Calculated properties

compound & case & theory & remark & result \\
\hline
As vacancy with added NH near the interface of Al2O3 on As-terminated In0.5Ga0.5As(001) & 1.1 Å into the In0.5Ga0.5As from interface 1, the upper As-terminated (001) face of In0.5Ga0.5As against Al2O3 & DFT-HSE06 & one site in one model; a metastable level; includes a wider rearrangement of the stack; this method missed its lab check & transition level above valence band of In0.5Ga0.5As (0/-1) 0.48 eV \\
P vacancy-H complex in the near-interface region of coherent In0.5Ga0.5As on (001) InP & 2.3 Å into the InP from interface 1 & TASK & one site in one model; one charge is only metastable; the same calculation in HSE06 missed its lab check & transition level above valence band of In0.5Ga0.5As (+1/0) -0.12 eV; transition level above valence band of In0.5Ga0.5As (0/-1) 0.95 eV; transition level above valence band of In0.5Ga0.5As (0/-2) 0.96 eV; transition level above valence band of In0.5Ga0.5As (-1/-2) 0.98 eV \\